MoO(NH3)Cl adsorbed on Mo/N-terminated β-Mo2N(001)
functional: rev-vdW-DF2
Mo–O bond distance in the adsorbate: 1.86 angstrom